r²SCAN on HSE06 geometries gives a defect pair of substitutional Te and an O interstitial defect in c-Si (charge +1, spin 1/2, about Cs symmetry, nucleus: Si with 3 Si at 2.32 to 2.35 Å and 1 Te at 2.68 Å, with the most spin, mean of 2 alike) (remark: probably depends on the cell's size; the isotropic part lacks core polarization) an isotropic ²⁹Si hyperfine coupling a of -37.1 MHz and an axial ²⁹Si hyperfine coupling b (A∥ = a + 2b) of -14.0 MHz.
PBEsol on HSE06 geometries predicts that a defect pair of a Be-on-Si substitution and a vanadium-on-Si substitution in 4H-SiC (4H polytype, charge -2, spin 1/2, on the hexagonal site of Si and the quasi-cubic site of Si, about Cs symmetry, nucleus: Si with 4 C at 1.87 to 1.91 Å, 3.21 Å from the atom with the most spin, mean of 2 alike) (remark: the isotropic part lacks core polarization) has an isotropic ²⁹Si hyperfine coupling a of -32.5 MHz and an axial ²⁹Si hyperfine coupling b (A∥ = a + 2b) of -1.48 MHz.